1. InGaO3(0001) slab (No. 148), 4.7 Å slab: PET-OMAD-S (machine-learned potential) surface energy 1.3 J/m2
2. delta-titanium nitride(001) slab, 6.3 Å slab: GGA-PBEsol surface energy 1.5 J/m2